Computed values

LaMg2H7 (P41212)
functional: r²SCANh
mean energy to give off all its H2: 1.15 eV per molecule
mass that it can give off as H2: 3.63 %

MnPdPt (Pnma), (013) surface
functional: DFT (r2SCAN)
work function: 4.86 eV